DFT results

r2SCAN+rVV10 run on hydrogen-covered AlN(0001), neutral Y atom on Al's site, H on three top atoms in four, 1.00 nm² cell (remark: includes a rearrangement of the surface; charges from the smooth valence density) finished: Bader charge of the Y atom (in the top atomic layer (a covered site)) = 2.10 e, Bader charge of the Y atom (in the top atomic layer (a threefold site)) = 2.12 e, Bader charge of the Y atom (in the third atomic layer) = 1.97 e, Bader charge of the Y atom (in the fifth atomic layer) = 1.97 e